formula & symmetry & method & calculated direct band gap [eV] \\
\hline
Ba$_{2}$O$_{6}$SnTi & P4/mmm & r²SCANh & 3.295 \\
InLiLu$_{4}$S$_{8}$ & F-43m & optB88-vdW & 0.535 \\
MoO$_{6}$W & P4/mmm & r2SCAN & 0.578 \\
Al$_{2}$NP & P-6m2 & SCAN & 0.983 \\